r2SCAN+rVV10 predicts that Cl adatom on Br-terminated Si(100)-(2×1) (one Br per dimer atom) (0.85 adsorbates per nm²) has a shortest bond from adsorbate Cl to surface Si of 2.14 Å. r2SCAN+rVV10 predicts that AlMe2Cl adsorbed on bare β-Si3N4(0001) (associative (non-dissociative) adsorption at 0.67 nm⁻²) (remark: the surface is metastable, as it has a lower form; at best metastable, as a reacted form is lower in r2SCAN+rVV10) has a shortest bond from adsorbate Cl to surface Si of 2.19 Å, a shortest bond from adsorbate C to surface Si of 1.91 Å, a shortest bond from adsorbate Al to surface N of 1.79 Å, a largest change in Al-Cl bond length on adsorption of 0.291 Å, a largest change in Al-C bond length on adsorption of 0.280 Å and a largest change in C-H bond length on adsorption of 0.018 Å.